Calculated properties

Cs₁₆F₁₅Te (space group Fm3̄m) was studied in r2SCAN, where its atomic volume equals 26.5 Å³ per atom.
Within r2SCAN, ordered Sc₀.₂₅Ga₀.₇₅N (space group Cm) is found to have a computed minimum direct band gap of 2.66 eV.
ClSb₂Te (space group R3̄m) was studied in r²SCAN+rVV10, where its formation enthalpy equals -0.38 eV per atom.
Within r²SCANh, Ir₆LaO₃₆Sc₁₇ (space group P1) is found to have a magnetization M of 0.00 μB per atom.
Within HSE06, ordered Mg₀.₅Cd₀.₅Se₀.₅S₀.₅ (space group P3m1) is found to have a magnetization M of 0.00 μB per atom.
Mn₁₆O₃₁Te (space group Cm) was studied in r²SCAN+U (remark: the magnetic order is undecided), where its largest atom-resolved magnetic moment equals 3.24 μB, its magnetisation μ_0M equals 1.31 T and its spin polarization ratio at the Fermi energy (absolute value) equals 100 %.
AlIn₂Sb₃ (space group I4̄m2) was studied in the study of doping limits (r²SCAN, against HSE06's band edges), where its E_CBM − E_pin for n-type doping equals -0.44 eV and its p-type doping limit relative to the valence band maximum equals -0.67 eV.
O₃SbSc (001) (space group Pmmn) was studied in r2SCAN (remark: perhaps lowered by a distortion), where its surface energy γ equals 0.18 J/m².
Arsenic substituting for oxygen (As_O) in anticotunnite dilithium oxide was studied in the study of a defect (r²SCAN, along one configuration coordinate), where its full width at half-maximum (FWHM) of the defect-related PL band at 300 K equals 0.70 eV and its Huang-Rhys factor of the defect equals 14.5.
The (110) surface of NaAg3HfS4 (space group P-43m) was studied in r2SCAN, where its surface energy γ equals 0.52 J/m².
Within r2SCAN, Be₂Hf₂In (110) (space group P4/mbm) is found to have a surface energy γ of 2.17 J/m².
A neutral Ti vacancy in Ti6Fe7Al16 (space group Fm-3m) (Ti-rich) was studied in r2SCAN, where its energy of formation equals 2.69 eV.
As₂OZr₆ (201̄) (space group C2/m) was studied in PBEsol, where its surface energy γ equals 1.85 J/m².
Within r²SCAN+D4, Ge2SeS (space group P21/m) is found to have a magnetization M of 0.00 μB per atom.
Within r²SCAN+rVV10, against HSE06's band edges, interstitial F in Sb16Se21S3 (space group P-1) is found to have a defect donor level below the conduction band edge of 1.19 eV, an acceptor energy level E_A measured from the top of the valence band of 0.28 eV and an energy separation between the deepest defect level and the nearest band edge of 0.28 eV.
Ba₂HfS₄ (space group I4/mmm) was studied in r²SCANh, where its computed E_g equals 1.72 eV.